Computed values

## KIO3 in R3c, Cd substituting for K, 1 in 6
DFT-HSE06 results
calculated maximum gap around the Fermi energy: 3.536 eV
calculated HOMO-LUMO energy gap ΔE<sub>HL</sub>: 0.000 eV
lab value: undoped KIO3 (P1): optical gap 4.02 eV (single crystal, 298 K, optical absorption edge)

## TaVN in No. 156
r2SCAN+SOC results
N(E) within ~0.4 eV of E<sub>F</sub>: 0.522 states/eV per atom

## Hf<sub>2</sub>Zr<sub>2</sub>S<sub>5</sub>Te<sub>3</sub> in No. 6, 2D sheet, 1 layer thick
r2SCAN+D3(BJ)-ATM results
electron affinity (EA): 5.1 eV

## Sr<sub>2</sub>Cu<sub>3</sub>O<sub>5</sub> in No. 65, silver replacing strontium, 1 of 8 replaced
DFT-PBEsol results
energy of substitution: 6.3 eV

## inverse Heusler Fe<sub>2</sub>CoAl
EAM (force field) results
remark: without LO-TO splitting
ω<sub>max</sub>(Γ): 334 cm⁻¹

## SrY<sub>2</sub>Te<sub>4</sub> in No. 10, neutral vacant yttrium site (site 1 of 2), 28-atom simulation cell, with respect to the elemental phases
DFT-r2SCAN results
E<sub>form</sub>: 6.7 eV

## Ta5VSi2 in P-4m2
MS1 results
volume: 16 Å^3/atom

## LaAuAs in P63/mmc, (11-20) surface, 4.4 Å film
DFT-r2SCAN results
surface energy per unit area: 0.9 J/m²

## BaZn2Al5 in Immm, (010) surface, 11.0 Å film
DFT-HSE06 results
remark: doubtful
N(E) within ~0.2 eV of E<sub>F</sub>: 0.306 states/eV per atom

## PdAu2Cu2Zn2, (001) film, about 12 Å thick (on the ordered crystal's own axes)
DFT-PBEsol results
E<sub>vac</sub> − E<sub>F</sub>: 4.7 eV

## ScTiSi in No. 129, (001)-oriented surface, 7.2-Å-thick slab
DFT-PBEsol results
surface energy per unit area: 1.1 J/m²

## HfTiMoCo in No. 216, (110)-oriented surface, 4.4-Å-thick slab
DFT-r2SCAN results
E<sub>vac</sub> − E<sub>F</sub>: 4.2 eV

## NbMo<sub>2</sub>Pt<sub>4</sub>Al<sub>4</sub> in No. 8, neutral vacant molybdenum site (next to 6 Al and 6 Pt), cell size N<sub>atoms</sub> = 33
DFT-PBEsol results
remark: doubtful: the average over energy may be far from the value at the Fermi level itself, and can even change the other way
N(E) within ~0.4 eV of E<sub>F</sub>: 0.567 states/eV per atom

## SnTe2 in P-3m1, (10-11) surface, 9.3 Å film
DFT (LDA) results
remark: doubtful: it includes the strain energy of another functional's geometry
surface energy per unit area: 0.6 J/m²

## MgZn<sub>3</sub>Sn<sub>2</sub>O<sub>8</sub> in No. 44, neutral vacant zinc site (6-fold site), 28-atom simulation cell, with respect to the elemental phases
DFT-r2SCAN results
E<sub>form</sub>: 5.9 eV

## Co<sub>2</sub>AlGe in No. 225, neutral aluminum-on-cobalt antisite, cell size N<sub>atoms</sub> = 32
BEEF-vdW results
N(E) within ~0.4 eV of E<sub>F</sub>: 0.447 states/eV per atom
spin polarization near E<sub>F</sub>: 3.05 %
largest on-site spin moment: 0.704 μB